DFT results

Task: estimate the DFT-r2SCAN result for alpha-NaFeO2-type SrHfN$_2$.
Answer: electron mass (in the ab plane) 0.30 m_e and electron mass (along c) 0.28 m_e

Task: estimate the r2SCAN+rVV10 result for CsCuMnSe$_2$ (cesium copper manganese selenide) [Cmme, No. 67].
Answer: electron mass (along b) 0.54 m_e, electron mass (along a) 0.57 m_e and electron mass (along c) 0.63 m_e

Task: estimate the DFT-r2SCAN result for Li$_2$TlIO$_6$ [R3, No. 146].
Answer: electron mass (in the ab plane) 0.51 m_e and electron mass (along c) 0.40 m_e

Q: What does DFT-r2SCAN give for Mg3PtH6 [Cmc21]?
A: The electron mass (along b) is 0.73 m_e, the electron mass (along a) is 0.84 m_e and the electron mass (along c) is 3.9 m_e.

Q: What does r2SCAN+U give for Sr$_2$Pb$_2$CuFeO$_6$ [Pnc2, No. 30]?
A: The electron mass (along c) is 0.91 m_e, the electron mass (along b) is 0.93 m_e and the electron mass (along a) is 24 m_e.

Q: What does DFT-r2SCAN give for InHfNbO$_6$ (indium hafnium niobium oxide) [P$\bar{3}$1c, No. 163]?
A: The electron mass (in the ab plane) is 0.91 m_e and the electron mass (along c) is 1.2 m_e.

Task: estimate the DFT-r2SCAN result for KMo$_2$SbO$_8$ [P$\bar{1}$, No. 2].
Answer: electron mass (at 6° from a) 3.0 m_e and electron mass (at 8° from the normal to the ab plane) 6.4 m_e

Task: estimate the DFT-r2SCAN result for SnWO$_4$ (tin tungsten oxide) [P2$_1$/c, No. 14].
Answer: electron mass (at 2° from the normal to the ab plane) 2.1 m_e, electron mass (along b) 3.4 m_e and electron mass (at 2° from a) 5.5 m_e

Q: What does r2SCAN+rVV10 give for C$_7$H$_6$CuIN$_4$ [P$\bar{1}$, No. 2]?
A: The electron mass (at 4° from [1−11]) is 2.9 m_e, the electron mass (at 21° from [111]) is 4.2 m_e and the electron mass (at 13° from [10−1]) is 30 m_e.

Task: estimate the r2SCAN+rVV10 result for Li$_4$TmY$_3$Te$_8$ (lithium thulium yttrium telluride) [R$\bar{3}$m, No. 166].
Answer: electron mass (in the ab plane) 0.41 m_e and electron mass (along c) 0.54 m_e

Q: What does r2SCAN+rVV10 give for C20H36NiS8 [P-1]?
A: The electron mass (along a) is 2.9 m_e.

Task: estimate the DFT-r2SCAN result for Mg2NbNi3Sb3 [Cc].
Answer: electron mass (at 5° from [101]) 0.94 m_e, electron mass (along b) 0.96 m_e and electron mass (at 5° from [10−1]) 1.4 m_e